Calculated properties

Formula	Space group	Method	Calculated band gap [eV]
La2SrTe3	Immm, #71	HSE06	0.00